Calculated properties

formula & symmetry & functional & remark & min(E$_{non}$-FM) − E$_{FM}$ [meV per magnetic atom] \\
\hline
NaMnS2 & I-42d & r2SCAN meta-GGA & - & -34 \\
monoclinic SrIrO$_3$ & - & r2SCAN meta-GGA & - & 5 \\
Cr$_3$WO$_8$ & P2 & r²SCAN+U & - & 6 \\
VO$_2$ & Pca2$_1$ & r²SCAN+U & - & 20.2 \\
LaCu3Ga4O12 & C2/m & r2SCAN meta-GGA & - & -12 \\
MnCo$_3$N & Pm$\bar{3}$m & r2SCAN meta-GGA & - & 214 \\
Co$_3$OF$_4$ & Imm2 & r²SCAN+U & - & -27 \\
FeTiO$_3$ & P1 & r²SCAN+U & the magnetic order is undecided & -22 \\
Sr2NiH5 & Pmn21 & r2SCAN meta-GGA & - & -25 \\
Nb$_3$Se$_2$I$_4$ & Cc & r²SCAN+rVV10 & - & -7 \\
Fe$_2$CoRh & Fm$\bar{3}$m & r2SCAN meta-GGA & - & 189 \\
Rb$_2$ZnCrF$_6$ & P4/mmm & r²SCAN+U & - & -2 \\
NaRuO$_3$ & Pnna & r2SCAN meta-GGA & - & -265 \\
CoMnFe$_2$O$_6$ & R3 & r²SCAN+U & - & -131 \\
NaBiMgIrO$_6$ & R3 & r2SCAN meta-GGA & - & -99 \\
Fe5O4F4 & R3m & r²SCAN+U & - & -110.3 \\